Computed values

| Compound | Symmetry | Case | Method | Result |
|---|---|---|---|---|
| orthorhombic Ag5InSn2 | Pmm2, orthorhombic | pressure: 1 GPa | PBE | d_max from In to its first coordination shell 3.246 Å; (V − V0)/V0 -1.457 % |
| monoclinic In3AlN4 | Pm, monoclinic | -2% strain applied along the [100] axis | r²SCAN | d_max from In to its first coordination shell 2.227 Å; average strain perpendicular to the loading direction 0.542 % |
| InGaAl4N6 | Cm | -1% biaxial strain in the (010) plane | PBE | d_max from In to its first coordination shell 2.146 Å; strain perpendicular to the (010) plane 0.667 % |
| monoclinic In3TeSeS | Cm, monoclinic | pressure: 4.5 GPa | r²SCAN+D3(BJ) | d_max from In to its first coordination shell 2.774 Å; (V − V0)/V0 -12.54 % |
| monoclinic In4Al4As7Sb | Pm, monoclinic | (001)-plane biaxial strain: -0.5% | PBE | d_max from In to its first coordination shell 2.809 Å; strain perpendicular to the (001) plane 0.489 % |
| InSn | Cmme | at 1.5 GPa | PBE | d_max from In to its first coordination shell 3.469 Å; (V − V0)/V0 -3.506 % |
| orthorhombic InAl2N3 | Cmc2_1, orthorhombic | -1.5% strain applied along the [001] axis | r²SCAN | d_max from In to its first coordination shell 2.155 Å; average strain perpendicular to the loading direction 0.339 % |
| orthorhombic In5P2As3 | Imm2, orthorhombic | (010)-plane biaxial strain: +1% | PBE | d_max from In to its first coordination shell 2.683 Å; strain perpendicular to the (010) plane -0.653 % |